Computed values

* Q³ α-cristobalite SiO₂(101) surface (4.9 SiOH nm⁻²), band of the O-H stretch of weakly hydrogen-bonded OH bonded to Si (the higher in wavenumber of 2 such; 2 modes per cell) at the reacting site before the step O-H* + Hf(MeCp)2Me(OMe) → O-Hf(MeCp)2(OMe)* + CH4, 1.6 nm² cell: rev-vdW-DF2 (remark: not checked against measurements) infrared intensity (per cell, field normal to the surface) 6.0 km/mol